Calculated properties

Q: What does r2SCAN+rVV10 give for CuBa<sub>10</sub>B<sub>5</sub>N<sub>12</sub> (space group Imma)?
A: The formation energy is -1.11 eV per atom.